Simulation summary

Q: What does DFT (r2SCAN) give for a lead-for-vanadium substitution (14-fold site) in orthorhombic Ta3NbV6Si6 (Amm2) (with 8.33% lead)?
A: The unit-cell edge length a is 4.930 Å, the lattice parameter b is 12.81 Å, the c lattice constant is 7.287 Å, the mean dopant-site bond length (CN = 14) is 3.002 Å and the per-atom volume change ΔV/V0 is 2.501 %.

Task: estimate the hybrid DFT (HSE06) result for orthorhombic Sr3SSe2 (Immm).
Answer: unit-cell edge length a 4.375 Å, lattice parameter b 6.200 Å, c lattice constant 13.14 Å, volumetric mass density 4.219 g cm⁻³, mean NN distance 3.072 Å and minimum atomic pair distance r_min 3.044 Å

Q: What does DFT (r2SCAN) give for tetragonal Hf4CN3 (P4/mmm)?
A: The unit-cell edge length a is 3.221 Å and the c lattice constant is 9.110 Å.

Task: estimate the DFT-PBEsol result for a (100) thin film of W2RuNi (t_film ≈ 8 Å, surface ∥ parent {110}_tet).
Answer: unit-cell edge length a 3.807 Å, lattice parameter b 7.587 Å, mean NN distance 2.585 Å and thickness between the outermost atoms 5.592 Å

Q: What does r²SCAN+D3(BJ) give for Pb substituting for As in Sb2AsS2 (C2/m) (1 in 6)?
A: The unit-cell edge length a is 11.01 Å, the lattice parameter b is 3.989 Å, the c lattice constant is 12.45 Å, the mean dopant-site bond length (CN = 3) is 2.875 Å and the per-atom volume change ΔV/V0 is 2.005 %.

Task: estimate the DFT (r2SCAN) result for a palladium-for-aluminum substitution (site 3 of 3) in hexagonal WAl5 (P6322) (on 1 of 30 sublattice sites).
Answer: unit-cell edge length a 4.847 Å, c lattice constant 8.887 Å, mean dopant-site bond length (CN = 12) 2.752 Å and per-atom volume change ΔV/V0 -0.151 %

Q: What does DFT (r2SCAN) give for a tantalum-for-titanium substitution (site 2 of 2) in monoclinic Sr2Ti3O8 (C2/m) (on 1 of 6 sublattice sites)?
A: The unit-cell edge length a is 11.76 Å, the lattice parameter b is 6.206 Å, the c lattice constant is 5.142 Å, the mean dopant-site bond length (CN = 6) is 2.006 Å and the per-atom volume change ΔV/V0 is 1.814 %.

Task: estimate the r²SCAN+D3(BJ) result for a tellurium-for-selenium substitution (3-fold site) in laitakarite (Bi4Se3) (R-3m) (on 1 of 12 sublattice sites).
Answer: unit-cell edge length a 4.284 Å, c lattice constant 40.96 Å, mean dopant-site bond length (CN = 3) 3.051 Å and per-atom volume change ΔV/V0 1.304 %